First-principles data

[r2SCAN meta-GGA] cubic BAs [F-43m], O on As's site, charge -1, 2 unpaired electrons, O relaxed off the site: interatomic distance from O to each of its 2 nearest B among the neighbours of O and of its original site = 1.43 angstrom, longitudinal force constant between O and each of the 2 nearest B atoms neighboring it or its starting site = 16.1 eV/Å², O–B distance (3rd to 4th nearest B among the neighbors of O and of its initial site) = 2.82 angstrom, longitudinal spring constant between oxygen and its 3rd through 4th nearest boron atoms among the neighbors of its relaxed and initial positions = 0.7 eV/Å²